DFT results

Q: What does PET-OMat-S (machine-learned potential) give for the (010) facet of titanium aluminum arsenide TiAlAs (space group Fdd2, #43) (8.9 Å thick film)?
A: The surface energy is 1.35 J/m².

Task: estimate the r2SCAN result for the (010) facet of ordered Si0.5Sn0.5 (space group Cm, #8) (H-passivated thin film, t = 8.4 Å).
Answer: ionization energy 4.70 eV

Task: estimate the r2SCAN result for neutral W_i in vacancy-ordered double perovskite WRb2Cl6 (calculated in a cell of 36 atoms) (remark: doubtful: the average over energy may be far from the value at the Fermi level itself, and can even change the other way).
Answer: density of states within about 0.4 eV of the Fermi level 0.704 states/eV per atom

Task: estimate the PBE+D3 result for a freestanding sheet of gold indium selenide AuInSe2 (space group R3m, #160) (1 monolayer) (remark: doubtful).
Answer: work function 4.27 eV

Task: estimate the LDA result for ordered Zn0.5Cd0.5Ni2O4 (space group F-43m, #216) (remark: doubtful: the cell and its end members may not have kept one structure).
Answer: energy of mixing from CdNi2O4 and ZnNi2O4 in the Fd-3m structure 13.64 meV/atom

Q: What does PET-OMat-S (machine-learned potential) give for a neutral O vacancy in seifertite (SiO2) (space group Pbcn) (24-atom cell, Si-rich)?
A: The formation energy is 2.45 eV.

Task: estimate the r2SCAN result for AlGaN2 (space group P4/mmm).
Answer: volume 8.9 Å³ per atom

Q: What does PBEsol give for ordered Si1.5Sn0.5C (space group P3m1, #156)?
A: The density of states within about 0.2 eV of the Fermi level is 0.098 states/eV per atom.